Computed values

Task: estimate the DD-RSH-CAM result for an interstitial Ag atom in polar orthorhombic zirconia.
Answer: nearest-neighbour Ag–O distance, charge state +3 1.92 Å, nearest-neighbour Ag–O distance, charge state +2 2.01 Å, nearest-neighbour Ag–O distance, charge state +1 2.12 Å and nearest-neighbour Ag–O distance, charge state -1 2.26 Å

Task: estimate the unimolecular rate theory on CCSD(T)//PBE0-D3(BJ) result for gaseous SiCl3N(C(CH3)(NCH3))(CH3) (10 Pa in 100 Pa of N2) (remark: the same calculation in ωB97M-V missed its lab check on main-group rates; faster routes may be missing).
Answer: log10 of the total first-order rate constant for one-step unimolecular decomposition, in s⁻¹, at 100 °C -23.6, log10 of the total first-order rate constant for one-step unimolecular decomposition, in s⁻¹, at 200 °C -16.0, log10 of the total first-order rate constant for one-step unimolecular decomposition, in s⁻¹, at 300 °C -10.9, log10 of the total first-order rate constant for one-step unimolecular decomposition, in s⁻¹, at 400 °C -7.2 and temperature at which the total single-step unimolecular decomposition rate constant reaches 0.01 s⁻¹ 575 °C

Q: What does B2GP-PLYP-D3(BJ)//ωB97X-D3(BJ) give for the gas-phase EI fragmentation pathway NHBr2 + e⁻ → NBr2 + H⁺ + 2e⁻ (remark: not checked against measurements)?
A: The thermochemical onset at 0 K is 17.01 eV.

Task: estimate the PBEsol result for a N-for-O substitution in beta-gallium oxide in C2/m (threefold (two tetrahedral Ga neighbors) O site, charge -1).
Answer: N-Ga bond length (2 nearest Ga atoms) 1.81 Å, force constant k of the N–Ga stretch (2 nearest Ga atoms) 17.9 eV/Å², interatomic distance r(N–Ga) to the 3rd closest Ga atom 1.85 Å and spring constant for stretching between nitrogen and the 3rd closest gallium atom 14.3 eV/Å²

Task: estimate the ωB97M-V//ωB97X-D3(BJ) result for the gas-phase dipolar dissociation e⁻ + NH → N⁺ + H⁻ + e⁻ (remark: not checked against measurements).
Answer: thermochemical onset at 0 K 17.22 eV

Q: What does ωB97M-V/SMD//B3LYP-D4 give for the second transition state in the aqueous cleavage of the B-N bond of B(OH)2-NHB(NH2)2 (a cluster model of boron nitride) by H3PO4 (3 further explicit waters, etchant at 1 mol/L, associative path; at this point: H transfer)?
A: The B-N WBO (bond to leaving group) is 0.68, the IAO net charge q(B) of the central atom is 0.85 e and the intrinsic atomic orbital (IAO) charge of the departing nitrogen is -0.84 e.

Task: estimate the PBEsol (partly with r2SCAN force constants) + T-matrix and Boltzmann transport result for a Pt-for-Al substitution in α-alumina in R-3c (charge +1, no free-carrier scattering, 1e20 defects/cm³, 300 K, relaxation-time approximation) (remark: the same calculation in r2SCAN missed its lab check on dopants that give free carriers; the defect's scattering is probably a little low).
Answer: ν at 50% cumulative κL 4.9 THz and phonon MFP at 50% thermal conductivity accumulation 24 nm

Task: estimate the r2SCAN + Boltzmann transport with a constant mean free path result for Cu1 Si2 Zr1 in P4/nmm (r2SCAN structure) (remark: not checked against measurements).
Answer: orbital magnetoresistance with the field perpendicular to the current (three-axis average, field × mean free path = 100 T nm) 2.2 %, orbital magnetoresistance with the field perpendicular to the current (three-axis average, field × mean free path = 1000 T nm) 51 %, longitudinal Lorentz-force magnetoresistance Δρ/ρ0 (three-axis mean, B × mean free path = 100 T nm) 1.1 % and longitudinal Lorentz-force magnetoresistance Δρ/ρ0 (three-axis mean, B × mean free path = 1000 T nm) 17 %